Simulation summary

Tl4Cr8O23(O2) [Cm] | r2SCAN+U | largest atomic moment: 2.31 μB | magnetisation: 0.00 T | lead of parallel spins over the best other order: -10 meV per magnetic atom